Simulation summary

With r²SCAN, we obtain for rhombohedral LaMg2Ni9 (10-17) in R-3m a surface energy σ of 1.89 J m-2.
Calculations on monoclinic YSb3Se6 in P2_1/m with HSE yield a theoretical VBM–CBM gap of 1.12 eV.